tetragonal ScInN2(110) (P4/mmm) (6.8 Å thick film) was studied in LDA, where its work function φ equals 4.08 eV. Within LDA, the (110) surface of TiVC2 (P4/mmm) (10.5 Å film) is found to have a work function φ of 4.25 eV.